Calculated properties

## monoclinic HfO2 (-111) surface after fluorination (18.3 × 10¹⁴ F atoms/cm²), surface F atom (bonded to 2 Hf; 1.4 Å below the adsorbate-free surface's top heavy atom) beside intact adsorbed Ta(NMe2)5, coverage 0.76 × 10¹⁴ cm⁻²
r2SCAN+rVV10 results
remark: the surface is metastable, as it has a lower form; a bond of the surface opens
shortest bond length F-Hf: 2.04 Å
longest bond length F-Hf: 2.15 Å